Computed values

(112̄0) Ag₂ClBr surface (space group R3̄m), 7.9 Å film / PET-MAD-S 1.6 (machine-learned potential) / surface energy: 0.33 J/m²
(100) PtNiAl₂ surface (space group I4/mmm), 6.2 Å film / PBEsol / surface energy: 1.54 J/m²
(112̄0) MgCdTe₂ surface (space group P3m1), 4.6 Å film / CHGNet 0.3.0 (machine-learned potential) / surface energy: 0.15 J/m²
(110) fergusonite yttrium niobate surface, 9.6 Å film / optB88-vdW (remark: doubtful: it includes the strain energy of another functional's geometry) / surface energy: 1.38 J/m²
(110) RhCuAl₂ surface (space group P4/mmm), 8.4 Å film / PBEsol / surface energy: 1.57 J/m²
(110) zincblende gallium nitride surface (space group F4̄3m), 9.5 Å film / MACE-MPA-0 (machine-learned potential) / surface energy: 1.54 J/m²
(110) Fe₃Co₂Ni surface (space group P4/mmm), 6.1 Å film / PBEsol (remark: doubtful: it includes the strain energy of another functional's geometry) / surface energy: 2.68 J/m²
(110) NiCuAl surface (space group I4mm), 12.3 Å film / PBEsol / surface energy: 1.65 J/m²
(101̄0) NiAgCu₂ surface (space group P3̄m1), 6.9 Å film / PBE / surface energy: 1.06 J/m²
bcc Fe (space group Im-3m), (001) surface, 8.5 Å film / r²SCAN (remark: doubtful: it includes the strain energy of another functional's geometry) / surface energy: 2.31 J/m²; vs measured: Fe (Im-3m): mean surface energy 2.1 J/m² (generally measured just below the melting point)
(010) RhPtO₄ surface (space group Cmmm), 9.6 Å film / PET-OMat-S (machine-learned potential) / surface energy: 0.99 J/m²
HfTa3 (space group Cmmm), (010) surface, 4.7 Å film / PBEsol / surface energy: 2.33 J/m²
Ni4As3Bi (space group Imm2), (100) surface, 5.5 Å film / LDA (remark: doubtful: it includes the strain energy of another functional's geometry) / surface energy: 1.21 J/m²
WMoN (space group Imma), (110) surface, 7.4 Å film / PBEsol / surface energy: 3.03 J/m²
(001) rocksalt scandium nitride surface, 6.8 Å film / PBE / surface energy: 1.19 J/m²
(110) B2 NiMn surface, 10.3 Å film / vdW-DF-cx / surface energy: 2.46 J/m²
magnesium germanium nitride (MgGeN₂) (space group R3m), (112̄0) slab, 9.6 Å film / r2SCAN+D3(BJ) (remark: doubtful: it includes the strain energy of another functional's geometry) / surface energy: 1.54 J/m²
Al (space group Fm-3m), (111) surface, 7.0 Å film / PBEsol / surface energy: 0.95 J/m²; vs measured: Al (Fm-3m): mean surface energy 1.08 J/m² (solid at melting point)
(100) NiFe surface (space group C2/m), 16.4 Å film / CHGNet 0.3.0 (machine-learned potential) / surface energy: 1.10 J/m²
(112̄0) EuGe2-type calcium disilicide surface, 5.8 Å film / PET-MAD-S 1.6 (machine-learned potential) / surface energy: 0.81 J/m²
hafnium monosilicide (HfSi) (space group P6₃/mmc), (112̄0) slab, 7.5 Å film / PBEsol (remark: doubtful: it includes the strain energy of another functional's geometry) / surface energy: 1.80 J/m²
zinc metastannate (ZnSnO₃) (space group C2/m), (001) slab, 12.0 Å film / PBE / surface energy: 0.57 J/m²
(111) CaF2-type cobalt disilicide surface, 6.2 Å film / rVV10 (remark: doubtful: it includes the strain energy of another functional's geometry) / surface energy: 1.46 J/m²
Pd (space group Fm-3m), (111) surface, 11.2 Å film / PBEsol / surface energy: 1.67 J/m²; vs measured: Pd (fcc, Fm-3m): mean surface energy 2.1 J/m²